With PBEsol at r2SCAN's lattice, we obtain for a F(N)-Vac(Ga) pair in gallium nitride (GaN) (charge +1, Cs symmetry) (remark: the ground state's spin is unsure) an average distance between the defect F atom and 3 neighboring Ga atoms of 2.090 Å.